[TASK on r2SCAN geometries] GaAlAs2:Cd (P-4m2, 12.5% of Ga sites, [Cd] = 1.4×10²¹ cm⁻³), atomically ordered alloy, neutral dopants on a regular lattice, r2SCAN cell of the dopant-free crystal, SOC off (remark: not checked against measurements): height of the zone-center valley above the bottom of the conduction band in the pure host = 0.159 eV, change from undoped to doped in the band-edge-referenced energy of the conduction valley at k = 0 = 0.029 eV, energy of the conduction valley at 0.94 of the way from Γ to M relative to the band edge in the undoped host = 0.352 eV, change on doping of the conduction-band valley energy at 0.94 from Γ to M relative to EC = -0.076 eV
[DFT-r2SCAN] heavily C-doped GaAlAs2 (P-4m2) with 6.25% substitution on the Al sublattice (6.8×10²⁰ cm⁻³), atomically ordered alloy, neutral dopants on a regular lattice, r2SCAN cell of the dopant-free crystal, SOC off (remark: not checked against measurements): height of the zone-center valley above the bottom of the conduction band in the pure host = 0.074 eV, change from undoped to doped in the band-edge-referenced energy of the conduction valley at k = 0 = 0.201 eV, energy of the conduction valley at 0.94 of the way from Γ to M relative to the band edge in the undoped host = 0.304 eV, change on doping of the conduction-band valley energy at 0.94 from Γ to M relative to EC = 0.044 eV